Computed values

Ni2TiO4 (space group Fd-3m, no. 227), under 10 GPa pressure / MACE-MPA-0 (machine-learned potential) / average volume per atom 10 Å^3/atom
LiBeAs (space group P4/nmm), +2% uniaxial strain along [100] / GW (G0W0@PBE) / theoretical direct band gap 1.825 eV
K4ScTaCl12 (space group R-3m, no. 166) / PET-MAD-S 1.6 (machine-learned potential) / average volume per atom 29 Å^3/atom
ordered Ga0.5Al0.5N (space group P3m1, no. 156) / PET-OMAD-S (machine-learned potential) / lowest zone-center optical phonon frequency (negative if imaginary) 173.1 cm⁻¹